[r2SCAN] ordered Hf₀.₅Zr₁.₅C in P3̄m1, #164: ρ = 7.69 g/cm^3, energy above the lowest-energy combination of other phases = 54 meV atom⁻¹, crystal binding energy relative to isolated atoms = 7.15 eV per atom, electronic DOS g(EF) = 0.55 per eV per atom
[vdW-DF3-opt2] PtTe in R-3m: ρ = 11.63 g/cm^3, energy above the lowest-energy combination of other phases = -6 meV atom⁻¹, electronic DOS g(EF) = 0.48 per eV per atom
[r²SCAN+rVV10] enargite Cu₃AsS₄: ρ = 4.58 g/cm^3, energy above the lowest-energy combination of other phases = 25 meV atom⁻¹, crystal binding energy relative to isolated atoms = 3.76 eV per atom; vs measured: density 4.4 g/cm³ (enargite, mineral, specific gravity)
[r2SCAN] HfVIr in Imma: ρ = 14.48 g/cm^3, energy above the lowest-energy combination of other phases = -8 meV atom⁻¹, crystal binding energy relative to isolated atoms = 6.83 eV per atom, electronic DOS g(EF) = 0.58 per eV per atom
[r2SCAN] NiY₂Ge₆ in Amm2, #38: ρ = 6.49 g/cm^3, energy above the lowest-energy combination of other phases = 24 meV atom⁻¹, crystal binding energy relative to isolated atoms = 4.56 eV per atom, electronic DOS g(EF) = 0.22 per eV per atom
[r2SCAN] Au₂Sr₂Ba in P2₁/m, #11: ρ = 6.48 g/cm^3, energy above the lowest-energy combination of other phases = 27 meV atom⁻¹, crystal binding energy relative to isolated atoms = 3.15 eV per atom, electronic DOS g(EF) = 0.64 per eV per atom
[r2SCAN] Cu₃BaO₄ in Cmmm, #65: ρ = 5.45 g/cm^3, energy above the lowest-energy combination of other phases = 11 meV atom⁻¹, crystal binding energy relative to isolated atoms = 4.44 eV per atom
[r²SCANh] Pr2Ti2O5S2 in I4/mmm: ρ = 4.98 g/cm^3, energy above the lowest-energy combination of other phases = -13 meV atom⁻¹
[r2SCAN] La4SnTe3 in I4/mmm: ρ = 6.31 g/cm^3, energy above the lowest-energy combination of other phases = -3 meV atom⁻¹, crystal binding energy relative to isolated atoms = 4.89 eV per atom, electronic DOS g(EF) = 0.46 per eV per atom
[r2SCAN] ThY₄As₅ in Immm, #71: ρ = 6.34 g/cm^3, energy above the lowest-energy combination of other phases = 6 meV atom⁻¹, crystal binding energy relative to isolated atoms = 5.46 eV per atom, electronic DOS g(EF) = 0.21 per eV per atom
[r²SCAN+rVV10] wurtz-kesterite copper zinc silicon sulfide: ρ = 4.08 g/cm^3, energy above the lowest-energy combination of other phases = -19 meV atom⁻¹, crystal binding energy relative to isolated atoms = 4.06 eV per atom; vs measured: Cu2ZnSiS4 (α, orthorhombic): density 3.964 g/cm³ (X-ray density)
[r2SCAN] GaZr₂N in P6₃/mmc, #194: ρ = 6.87 g/cm^3, energy above the lowest-energy combination of other phases = 67 meV atom⁻¹, electronic DOS g(EF) = 0.31 per eV per atom
[r2SCAN] MgBi₆O₁₂ in R3̄, #148: ρ = 8.77 g/cm^3, energy above the lowest-energy combination of other phases = 139 meV atom⁻¹, crystal binding energy relative to isolated atoms = 3.82 eV per atom, electronic DOS g(EF) = 0.21 per eV per atom
[r²SCAN+U] Sr4Cu2O7 in P21/c: ρ = 5.43 g/cm^3, energy above the lowest-energy combination of other phases = -1 meV atom⁻¹
[r²SCAN+D4] LaTa2SbO9 in Cmcm: ρ = 7.33 g/cm^3, energy above the lowest-energy combination of other phases = 29 meV atom⁻¹
[r2SCAN] Al₃Ba₃Si₂ in Cmcm, #63: ρ = 3.81 g/cm^3, energy above the lowest-energy combination of other phases = 46 meV atom⁻¹, crystal binding energy relative to isolated atoms = 3.67 eV per atom, electronic DOS g(EF) = 0.32 per eV per atom
[r2SCAN] Ga₂Mg₃La in Cmmm, #65: ρ = 4.21 g/cm^3, crystal binding energy relative to isolated atoms = 2.76 eV per atom, electronic DOS g(EF) = 0.502 per eV per atom
[r²SCAN+U] orthoferrite SmFeO₃ in Pnma, #62: ρ = 7.22 g/cm^3, energy above the lowest-energy combination of other phases = -27 meV atom⁻¹; vs measured: density 7.26 g/cm³ (orthorhombic)
[r²SCAN+rVV10] Y₅AsTe₄ in I4/mmm, #139: ρ = 6.07 g/cm^3, energy above the lowest-energy combination of other phases = 35 meV atom⁻¹, crystal binding energy relative to isolated atoms = 5.09 eV per atom, electronic DOS g(EF) = 0.40 per eV per atom
[r²SCAN+U] CrNa₂F₄ in P2₁/c, #14: ρ = 3.26 g/cm^3, energy above the lowest-energy combination of other phases = 68 meV atom⁻¹
[r2SCAN] Fe2AsP in Pmc21: ρ = 7.14 g/cm^3, energy above the lowest-energy combination of other phases = 50 meV atom⁻¹, crystal binding energy relative to isolated atoms = 4.13 eV per atom, electronic DOS g(EF) = 0.09 per eV per atom
[r2SCAN] CuNb₂ in Fmmm, #69: ρ = 8.67 g/cm^3, energy above the lowest-energy combination of other phases = 42 meV atom⁻¹, crystal binding energy relative to isolated atoms = 5.53 eV per atom, electronic DOS g(EF) = 0.79 per eV per atom
[r²SCAN+rVV10] C₂H₅N₃S₂ in P2₁/c, #14: ρ = 1.60 g/cm^3, energy above the lowest-energy combination of other phases = 67 meV atom⁻¹, crystal binding energy relative to isolated atoms = 4.14 eV per atom
[r²SCAN+U] Ni4TiGeO8 in Cm: ρ = 5.54 g/cm^3, energy above the lowest-energy combination of other phases = 85 meV atom⁻¹